Computed values

compound	space group	theory	remark	magnetic moment [Bohr magnetons per atom]
KAgCO3	Ibca	r2SCAN+rVV10	-	0.00
Sn4Te3S	Pmn2_1	r2SCAN+rVV10	-	0.00
Sc2OsZn	Fm-3m	r2SCAN+rVV10	-	0.00
Sr2FeAlO6	P4/mmm	r2SCAN+U	-	0.41
Na2CdGeO4	I-4	r²SCAN	-	0.00
Sr2Ni	Pnma	r2SCAN+rVV10	the magnetic order is undecided	0.00
Cu6AlGe	Pmm2	r²SCAN	-	0.00
AgMg2InSe4	Cm	HSE	-	0.00
barium cadmium tantalate	P-3m1	r²SCAN	-	0.00
Y5GeS4	I4/m	r²SCAN	-	0.00
I-phase copper(I) tetrathiomolybdate	-	r2SCAN+rVV10	-	0.00
Pd3Zn5	P4/mmm	r²SCAN	-	0.00
K3Tl4Te4	Immm	GGA-PBEsol	-	0.00
Pb5V3O12	P6_3/m	r²SCAN	the magnetic order is undecided	0.00
titanium triselenide	P2_1/m	vdW-DF-cx	-	0.00
Mg2Al2Se5	P-3m1	rev-vdW-DF2	-	0.00
BaSr	Cmmm	r²SCAN	-	0.04
MgTeO4	Pbcn	r²SCAN	-	0.00
MgPtGa4	Cmcm	r2SCAN+rVV10	-	0.00
silver thiocyanate	R3m	HSE	-	0.00
In3O4	Fd-3m	HSE	-	0.00
kyanite-type Al2GeO5	-	r²SCAN	-	0.00
ScAsS	Pnma	r2SCAN+rVV10	-	0.00
SmSc(BO3)2	R-3	HSE	4f moments left out	0.00
RbW2O6	R3m	HSE	-	0.11
MnNiSi2	P2_1	r²SCAN	-	0.00
Mg2ZrSn	Fm-3m	r²SCAN	-	0.47
MgAg2In	Fm-3m	r²SCAN	-	0.00
SrAg3	Pnma	r²SCAN	-	0.00
CeRu3B2	P6/mmm	r²SCAN	-	0.00
NdPO4	P6222	r²SCAN	4f moments left out	0.00
Sc5Al4	P6_3/mcm	GGA-PBEsol	-	0.00